According to PBEsol+DMFT, NbAg₂Au₂ (Cm) has a computed band gap of 0.00 eV.
At the rSCAN level, Sr₂ScNbO₆ (C2/m) shows a computed band gap of 3.49 eV.